- SnSi3Ge4 (#25), neutral vacancy on the Si sublattice (V_{Si}) (site 2 of 2), 32-atom cell, μ_i = μ_i(pure element): r²SCAN+rVV10 (remark: doubtful: it includes the strain energy of another functional's geometry) formation energy 2.79 eV
- zinc-blende ZnSe (F-43m), neutral Se vacancy, 32-atom cell, Zn-rich: GGA-PBEsol formation energy 2.38 eV
- Cd2Zn2S3Te (Pmm2), neutral Zn vacancy (next to 2 S and 2 Te), 32-atom cell, from the pure elements: PBE+D3(BJ) (remark: doubtful: it includes the strain energy of another functional's geometry) formation energy 2.04 eV
- LaNbO4 (I41/a), neutral Ar interstitial, 24-atom cell, from the pure elements: r²SCAN formation energy 4.91 eV
- Mg17La2 (#194), neutral antisite Mg on the La sublattice (Mg_{La}) (18-fold site), La-rich environment, 38 atoms per supercell: LAK (remark: doubtful: it includes the strain energy of another functional's geometry) formation energy 2.28 eV
- TiWAl6 (C2/m), neutral N interstitial, 24-atom cell, from the pure elements: GGA-PBE formation energy 0.21 eV
- CuCrS2 (R3m), neutral Cu-on-Cr antisite, 28-atom cell, from the pure elements: PET-OMat-S (machine-learned potential) formation energy 1.53 eV
- YSc5N6 (#164), neutral vacancy on the N sublattice (V_{N}) (site 3 of 3), 36-atom cell, μ_i = μ_i(pure element): GGA-PBE (remark: doubtful: it includes the strain energy of another functional's geometry) formation energy 3.16 eV
- Hf3ZrO8 (#38), neutral vacancy on the O sublattice (V_{O}) (site 1 of 6), 24-atom cell, μ_i = μ_i(pure element): GGA-PBE formation energy 5.84 eV
- tetragonal WSi2 (I4/mmm), neutral W vacancy, 27-atom cell, W-rich: GGA-PBE (remark: doubtful: it includes the strain energy of another functional's geometry) formation energy 3.19 eV
- NbWS2Te2 (#187), neutral vacancy on the W sublattice (V_{W}), 24-atom cell, μ_i = μ_i(pure element): PET-OMat-S (machine-learned potential) (remark: doubtful: it includes the strain energy of another functional's geometry) formation energy 1.95 eV
- MgZn2O3 (#156), neutral vacancy on the Zn sublattice (V_{Zn}) (site 2 of 4), 36-atom cell, μ_i = μ_i(pure element): SevenNet-0 (machine-learned potential) formation energy 5.28 eV
- In4Ga2P3As3 (#1), neutral antisite Ga on the As sublattice (Ga_{As}) (next to 3 Ga and 1 In), 24-atom cell, μ_i = μ_i(pure element): GGA-PBEsol (remark: doubtful) formation energy 1.59 eV
- W2Mo2Se7Te (#156), neutral vacancy on the Se sublattice (V_{Se}) (site 5 of 7), 36-atom cell, μ_i = μ_i(pure element): vdW-DF (remark: doubtful: it includes the strain energy of another functional's geometry) formation energy 2.24 eV
- Li3Au (Fm-3m), neutral Au vacancy, 32-atom cell, Au-rich: LDA (remark: doubtful: it includes the strain energy of another functional's geometry) formation energy 1.81 eV
- Ge7C (#164), neutral Ge interstitial (Ge_{i}), Ge-rich environment, 48 atoms per supercell: TPSS (remark: doubtful: it includes the strain energy of another functional's geometry) formation energy -0.27 eV